Computed values

## F-terminated amorphous HfO2 (6.7 F nm⁻²), Cl atom (bonded to 2 F, and to O of the surface) of intact adsorbed ClF3, θ = 0.84 nm⁻²
r²SCAN ΔSCF on r²SCAN+rVV10 geometries results
remark: its lab check passed, but had no case like this; one small patch, and a learned potential made the glass; the surface is metastable, as it has a lower form; partly dissociated, with a bond stretched by over 18%; at best metastable, as a reacted form is lower; less sure, as electrons probably drifted into a level that the hole pulls down
core-level Cl 2p3/2 binding energy (from the vacuum level of the adsorbate-free surface, calibrated to one measured line): 209.68 eV